Simulation summary

perovskite Ti3AlN was studied in MACE-MPA-0 (machine-learned potential), where its volume per atom equals 14.1 A^3/atom.

Within PBE+D3, orthorhombic K4NaAgCl6 (space group Cmmm) (remark: doubtful) is found to have a reciprocal of the direction-averaged inverse hole effective mass of 1.899 m₀.

Within WC, a (111)-oriented surface of Au (thickness t = 7.2 Å) (remark: doubtful: it includes the strain energy of another functional's geometry) is found to have a surface formation energy of 1.02 J/m². Experimentally, Au (fcc, Fm-3m) has a mean surface energy of 1.4 J/m².

Within DFT (r2SCAN), triclinic Zr4Se5S3 (space group P1) is found to have an average distance d_avg from Se to the 3 nearest atoms of 2.708 Å.

Within r²SCAN+rVV10, orthorhombic ZrTiNbN3 (space group Imm2) is found to have a mean density of states in a window of roughly ±0.4 eV centred on EF of 0.389 states/eV per atom.

Within PBE+D3, In3Ga2P5 (space group I-4m2) is found to have a reciprocal of the direction-averaged inverse hole effective mass of 0.136 m₀.

Within PW91, a (001)-oriented surface of tetragonal InBi (space group P4/nmm) (thickness t = 4.9 Å) (remark: doubtful: it includes the strain energy of another functional's geometry) is found to have a surface formation energy of 0.16 J/m².

Within DFT-PBEsol, a neutral vacant hydrogen site in tetragonal Li2PdH4 (space group I4/mmm) (supercell of 28 atoms) (remark: doubtful: the moment doesn't fit the electron count, so bands are partly filled on this k-mesh) is found to have a total magnetic moment per cell of 0.879 Bohr magnetons and a largest local spin magnetic moment μ_spin of 0.246 Bohr magnetons.

Within HSEsol, a two-dimensional crystal of SnS2 is found to have a calculated largest energy gap near the Fermi level of 2.327 eV and a calculated gap between the highest occupied and lowest unoccupied levels of 2.327 eV.

Within DFT-PBEsol, a (001)-oriented surface of tetragonal TiGeO4 (space group I4_1/a) (thickness t = 7.7 Å) is found to have an EA of 4.69 eV.

A two-dimensional crystal of monoclinic W3S4Se2 (space group Cm) (2L) was studied in LAK (remark: doubtful), where its EA equals 3.40 eV.

Within rev-vdW-DF2, ZnCd4HgS6 (space group Pm) is found to have a reciprocal of the direction-averaged inverse hole effective mass of 0.226 m₀.